HISS predicts that PbHfMg2 (P4/mmm, no. 123) (+6.75% shear, axes [100] and [001]) has a DOS near E_F (about ±0.2 eV) of 0.346 states/eV per atom, a mean Fermi velocity ⟨v_F⟩ of 7.163 10⁵ m/s, an E(ε) − E(0) of 15.37 meV/atom and a shear stress component of 3.308 GPa.
HSE06 hybrid DFT gives In2AlAs3 (I4/mmm) a DOS near E_F (about ±0.2 eV) of 0.421 states/eV per atom.
HSE06 hybrid DFT predicts that Pd5Hf (Cmmm, no. 65) (fixed MoPd5 cell) has a DOS near E_F (about ±0.2 eV) of 0.215 states/eV per atom.
DFT (PBEsol) gives Al3Ag2CuY3 (P-62m, no. 189) a DOS near E_F (about ±0.2 eV) of 0.543 states/eV per atom.